Ge<sub>6</sub>Ho<sub>2</sub>Ni in Amm2 was studied in r2SCAN, where its K<sub>0</sub> equals 93 GPa.
Within r²SCAN+rVV10, AlAuTe<sub>2</sub> in Ibam is found to have a K<sub>0</sub> of 24 GPa.
In<sub>11</sub>N<sub>12</sub>Y in P3m1 was studied in r²SCAN+rVV10, where its K<sub>0</sub> equals 142 GPa.
Within PBEsol, As<sub>2</sub>Sc<sub>3</sub>Te in P-3m1 is found to have a K<sub>0</sub> of 84 GPa.
Au<sub>2</sub>Y in I4/mmm was studied in r2SCAN, where its K<sub>0</sub> equals 108 GPa.
IrO<sub>4</sub>Sr in Cm was studied in r2SCAN, where its K<sub>0</sub> equals 57 GPa.
Within r2SCAN, BaBiRb in P-62m is found to have a K<sub>0</sub> of 18 GPa.
Within r²SCAN+U, BeMgO<sub>8</sub>Ti<sub>2</sub>V<sub>2</sub> in P2<sub>1</sub> is found to have a K<sub>0</sub> of 169 GPa.
Within r²SCAN+U+rVV10, IrV3O9 in C2/c is found to have a K<sub>0</sub> of 45 GPa.
Within r2SCAN, HfCu4Si2 in P42/mnm is found to have a K<sub>0</sub> of 162 GPa.
vacancy-ordered double perovskite cesium hexaiodostannate(IV) was studied in r²SCAN+rVV10, where its K<sub>0</sub> equals 14 GPa.
Within r2SCAN, chalcopyrite AgFeSe2 in I-42d is found to have a K<sub>0</sub> of 57 GPa.